First-principles data

| formula | space group | method | result |
|---|---|---|---|
| Rb2AgFeCl6 | Fm-3m | r²SCAN+U+rVV10 | field gradient Vzz (Rb) -0.04 ×10²¹ V/m²; field gradient's asymmetry (Rb) 0.00; quadrupole coupling size (Rb) 0.130 MHz; highest NQR line (Rb) 0.065 MHz; field gradient Vzz (Ag) 0.103 ×10²¹ V/m²; field gradient's asymmetry (Ag) 0.00 |
| Rb2CuCdF6 | Cmmm | r²SCAN+U | field gradient Vzz (Rb) -2.74 ×10²¹ V/m²; field gradient's asymmetry (Rb) 0.59; quadrupole coupling size (Rb) 8.85 MHz; highest NQR line (Rb) 4.68 MHz; field gradient Vzz (Cu) 28.4 ×10²¹ V/m²; field gradient's asymmetry (Cu) 0.23 |
| RbAuPSe2S | C2/m | r²SCAN+rVV10 | field gradient Vzz (Se) 41.4 ×10²¹ V/m²; field gradient's asymmetry (Se) 0.96; field gradient Vzz (S) 19.1 ×10²¹ V/m²; field gradient's asymmetry (S) 0.10; quadrupole coupling size (S) 32.1 MHz; highest NQR line (S) 16.1 MHz |
| AuSbTe2 | R-3m | r²SCAN+rVV10 | field gradient Vzz (Sb) -1.81 ×10²¹ V/m²; field gradient's asymmetry (Sb) 0.00; quadrupole coupling size (Sb) 23.7 MHz; highest NQR line (Sb) 7.12 MHz; field gradient Vzz (Te) 1.84 ×10²¹ V/m²; field gradient's asymmetry (Te) 0.00 |